DFT results

With EAM (force field), we obtain for intermetallic Co$_{2}$Cu$_{4}$AgNi (Pmm2, no. 25) a shear modulus (Hill average) of 43.76 GPa, a Young's modulus (Hill average) of 117.7 GPa, a Poisson's ratio (Hill average) of 0.345, a longitudinal speed of sound in a polycrystal of 4.532 km/s, a transverse speed of sound in a polycrystal of 2.204 km/s and an elastic Debye temperature of 318.4 K.
Calculations on B$_{4}$N$_{2}$PBi (Cm, no. 8) with PET-OMat-S (machine-learned potential) yield a shear modulus (Hill average) of 33.18 GPa, a Young's modulus (Hill average) of 84.26 GPa, a Poisson's ratio (Hill average) of 0.270, a longitudinal speed of sound in a polycrystal of 4.722 km/s, a transverse speed of sound in a polycrystal of 2.651 km/s and an elastic Debye temperature of 367.2 K.
With SevenNet-0 (machine-learned potential), we obtain for ZnSnO$_{3}$ (zinc metastannate) (Amm2, no. 38) a shear modulus (Hill average) of 23.55 GPa, a Young's modulus (Hill average) of 64.26 GPa, a Poisson's ratio (Hill average) of 0.364, a longitudinal speed of sound in a polycrystal of 4.980 km/s, a transverse speed of sound in a polycrystal of 2.300 km/s and an elastic Debye temperature of 298.2 K.
With MACE-MPA-0 (machine-learned potential), we obtain for InAl$_{3}$Sb$_{2}$As$_{2}$ (R3m, no. 160) a shear modulus (Hill average) of 23.17 GPa, a Young's modulus (Hill average) of 60.52 GPa, an elastic constant C11 of 85.47 GPa, an elastic constant C12 of 34.23 GPa, an elastic constant C13 of 32.36 GPa and an elastic constant C33 of 100.5 GPa.
With PET-OMat-S (machine-learned potential), we obtain for BaInCuTe$_{2}$Se (Cmc2$_{1}$, no. 36) a shear modulus (Hill average) of 11.46 GPa, a Young's modulus (Hill average) of 30.58 GPa, a Poisson's ratio (Hill average) of 0.335, a longitudinal speed of sound in a polycrystal of 2.760 km/s, a transverse speed of sound in a polycrystal of 1.376 km/s and an elastic Debye temperature of 148.4 K.
Calculations on the molybdenum gallium oxide MoGaO$_{2}$ (R$\bar{3}$m, no. 166) with PET-MAD-S 1.6 (machine-learned potential) yield a shear modulus (Hill average) of 112.5 GPa, a Young's modulus (Hill average) of 273.6 GPa, an elastic constant C11 of 291.7 GPa, an elastic constant C12 of 141.4 GPa, an elastic constant C13 of 30.72 GPa and an elastic constant C33 of 462.1 GPa.
With EAM (force field), we obtain for intermetallic Co$_{8}$Pt$_{3}$ (C2/m, no. 12) a shear modulus (Hill average) of 54.29 GPa, a Young's modulus (Hill average) of 149.3 GPa, a Poisson's ratio (Hill average) of 0.375, a longitudinal speed of sound in a polycrystal of 4.506 km/s, a transverse speed of sound in a polycrystal of 2.017 km/s and an elastic Debye temperature of 296.3 K.
Calculations on Na4Ga3Ge (Pmm2) with SevenNet-0 (machine-learned potential) yield a shear modulus (Hill average) of 6.04 GPa, a Young's modulus (Hill average) of 16.05 GPa, a Poisson's ratio (Hill average) of 0.328, a longitudinal speed of sound in a polycrystal of 2.889 km/s, a transverse speed of sound in a polycrystal of 1.460 km/s and an elastic Debye temperature of 161.7 K.